According to DFT (r2SCAN), KCuP3O9 [P1] has a DOS effective mass m$_d$* of the conduction band of 10 m₀, a conduction band effective density of states N$_c$ at 300 K of 8.5e+20 cm⁻³, a ΔE to next CB (same spin) of 3.36 eV, an E$_{CBM}$(opposite spin) − E$_{CBM}$ of 3.33 eV, an effective mass of holes of 36 m₀ and a valence-band density-of-states effective mass of 11 m₀.
At the DFT (r2SCAN) level, monoclinic LiSiF$_5$ [C2/c] shows a DOS effective mass m$_d$* of the conduction band of 0.67 m₀, a conduction band effective density of states N$_c$ at 300 K of 1.4e+19 cm⁻³, a gap to the next-higher conduction band of 2.99 eV, an effective mass of holes of 19 m₀, a valence-band density-of-states effective mass of 15 m₀ and an effective density of states in the valence band at 300 K of 1.5e+21 cm⁻³.
At the r²SCAN+rVV10 level, orthorhombic tellurium tetrafluoride [P2$_1$2$_1$2$_1$] shows a DOS effective mass m$_d$* of the conduction band of 4.5 m₀, a conduction band effective density of states N$_c$ at 300 K of 2.4e+20 cm⁻³, a gap to the next-higher conduction band of 0.00 eV, an effective mass of holes of 2.1 m₀, a valence-band density-of-states effective mass of 3.4 m₀ and an effective density of states in the valence band at 300 K of 1.6e+20 cm⁻³.
According to r²SCAN+rVV10, rhombohedral CaCd$_3$Cl$_8$ [R$\bar{3}$m] has a DOS effective mass m$_d$* of the conduction band of 0.41 m₀, a conduction band effective density of states N$_c$ at 300 K of 6.5e+18 cm⁻³, a gap to the next-higher conduction band of 0.74 eV, an effective mass of holes of 2.8 m₀, a valence-band density-of-states effective mass of 12 m₀ and an effective density of states in the valence band at 300 K of 1e+21 cm⁻³.